amorphous Al2O3 with 7.2×10¹⁴ OH/cm², Mo(CO)6 adsorbed on a full inhibitor layer of trichloro(propyl)silane (bound by Si(nPr)Cl3 + H* → SiC3H7Cl2* + HCl; 2.7 per nm²), less one molecule per cell,, surface cell area 1.11 nm² by ωB97M-V//r2SCAN+rVV10 (remark: not checked against measurements; one patch of a glass that a learned potential made; the slab has a lower form) → adsorption energy for molecular (undissociated) adsorption, negative if favourable -0.90 eV
amorphous Si3N4 with 4.3×10¹⁴ cm⁻² NH2 and 4.3×10¹⁴ cm⁻² NH, bis(ethylcyclopentadienyl)ruthenium adsorbed on a full inhibitor layer of butyltrihydroxysilane (bound by Si(nBu)(OH)3 + NH2* → SiC4H11O3* + NH3; 3.4 per nm²), less one molecule per cell,, surface cell area 1.16 nm² by rev-vdW-DF2//r2SCAN+rVV10 (remark: not checked against measurements; one patch of a glass that a learned potential made; the reference layer relaxed to a lower form; the slab has a lower form) → adsorption energy for molecular (undissociated) adsorption, negative if favourable -1.20 eV
bare WC(0001), ending in W, aniline adsorbed, 0.88 nm² cell by r2SCAN+rVV10 (remark: not checked against measurements) → adsorption energy for molecular (undissociated) adsorption, negative if favourable -3.31 eV
amorphous InGaZnO4 with 6.9 OH per nm², HfCl4 adsorbed on a full inhibitor layer of (dimethylamino)trimethylsilane (bound by SiMe3(NMe2) + H* → SiC3H9* + C2H7N; 3.4 per nm²), 1.16 nm² cell by ωB97M-V//r2SCAN+rVV10 (remark: not checked against measurements; one patch of a glass that a learned potential made; the slab has a lower form) → adsorption energy for molecular (undissociated) adsorption, negative if favourable -0.43 eV